We ran PBEsol on TiGaRuIr in P3m1 (3 + 3 superlattice) and found that its atomic volume is 13.9 Å³ per atom. When BiSbNb2O8 in Cm (2/2 superlattice) is calculated with M06, the calculated electronic band gap is 3.96 eV. We ran HSE03 on GaLiCo4Ge2 in P4/mmm (1/1 superlattice) and found that its density of states within about 0.4 eV of the Fermi energy is 0.328 states/eV per atom. When Ni2BC in C2/m (2/2 superlattice) is calculated with MS-B86bl, the density of states within about 0.4 eV of the Fermi energy is 0.461 states/eV per atom.